DFT results

* O vacancy near the interface of amorphous HfO₂ on monolayer MoS₂, 1.1 Å into the amorphous HfO2 from interface 1, total charge +1, reaction: H in the O vacancy → the vacancy + H on a nearby anion: r²SCAN+rVV10 (remark: one path at one site in one model; may include a change elsewhere in the stack; the end is hardly a minimum; only H's modes are counted, with one too many at the saddle; not checked against measurements) ΔZPE of the forward barrier for H -0.039 eV, ZPE correction to the forward barrier (D) -0.027 eV, ZPE correction to the reverse activation energy (H) -0.031 eV, zero-point energy correction to the reverse barrier for deuterium -0.022 eV, zero-point energy contribution to ΔE of reaction, with hydrogen -0.008 eV, ΔE_ZPE (reaction, D) -0.005 eV
* near-interface V_O in a HfO₂/SiO₂/Si(001) heterostructure, 0.4 Å into the amorphous SiO2 from interface 3, the second interface of SiO2 with HfO2, total charge +1, reaction: H in the O vacancy → the vacancy + H on a nearby anion: r2SCAN (remark: one path at one site in one model; only H's modes are counted; not checked against measurements) ΔZPE of the forward barrier for H -0.086 eV, ZPE correction to the forward barrier (D) -0.061 eV, ZPE correction to the reverse activation energy (H) -0.153 eV, zero-point energy correction to the reverse barrier for deuterium -0.108 eV, zero-point energy contribution to ΔE of reaction, with hydrogen 0.067 eV, ΔE_ZPE (reaction, D) 0.047 eV